{"formula": "CuIn2(010) surface", "sg": "C2/m, no. 12", "case": "8.6-Å-thick slab", "xc": "GGA-PBEsol", "work function [eV]": 4.1}